DFT results

1. cubic Laves phase lanthanum dialuminide: AM05 V/N 22 Å3/atom
2. Ti3SnO8 (Immm): DFT-HSE06 V/N 11 Å3/atom
3. ordered Cs₀.₇₅K₀.₂₅O₂ (C2, #5): DFT-r2SCAN E_f -0.8 eV/atom
4. Fe₂Ta (Fd3̄m, #227): PET-OMat-S (machine-learned potential) vL (polycrystal) 4.182 km s⁻¹, polycrystalline transverse sound velocity 2.392 km s⁻¹, θD from the mean sound velocity 335.9 K